DFT results

With a mean-field microkinetic model on rev-vdW-DF2 (worse than guessing on published processes), we obtain for the TiF4/purge/Si3H8/purge sequence for thermal TiSi2 ALD on C54-TiSi2(111) with Si termination (doses: 10 Pa for 2 s then 100 Pa for 10 s, with 5 s purges) (remark: this model missed its lab check; some by-products' volatility is assumed; saturation is unsure, as dense layers rebuild the surface; self-limited growth) a net Si loading per cycle at T = 300 °C of 1.0 atoms/nm² and a net Ti loading per cycle at T = 300 °C of 0.52 atoms/nm².

With a mean-field microkinetic model on rev-vdW-DF2 (worse than guessing on published processes), we obtain for thermal AB-cycle ALD of TaSi2 (A = Ta(CH3O)5, B = SiH3CH3) on Si-terminated TaSi2(10-12) (doses: 10 Pa for 2 s then 100 Pa for 10 s, with 5 s purges) (remark: this model missed its lab check; growth from the precursor alone may be false; the model has no sink for the precursor's carbon, so any that stays limits growth; saturation is unsure, as dense layers rebuild the surface; no growth of TaSi2, with solid TaC favoured; that may be false, as this functional puts deposition too far uphill) a net Si loading per cycle at T = 100 °C of 0.00 atoms/nm² and a net Ta loading per cycle at T = 100 °C of 0.00 atoms/nm².

With a mean-field microkinetic model on RPBE//rev-vdW-DF2 (worse than guessing on published processes), we obtain for thermal ALD, film: WSi2, starting surface: tetragonal WSi2(112), Si-terminated, pulse sequence: W(CH3)6, SiH2I2 (doses: 10 Pa for 2 s then 100 Pa for 10 s, with 5 s purges) (remark: this model missed its lab check; growth from the precursor alone may be false; the model has no sink for the precursor's carbon, so any that stays limits growth; some by-products' volatility is assumed; saturation is unsure, as dense layers rebuild the surface; no growth of WSi2; that may be false, as this functional puts deposition too far uphill) a net Si loading per cycle at T = 100 °C of 0.00 atoms/nm², a net W loading per cycle at T = 100 °C of 0.00 atoms/nm², a net Si loading per cycle at T = 200 °C of 0.00 atoms/nm², a net W loading per cycle at T = 200 °C of 0.00 atoms/nm², a net Si loading per cycle at T = 300 °C of 0.00 atoms/nm² and a net W loading per cycle at T = 300 °C of 0.00 atoms/nm².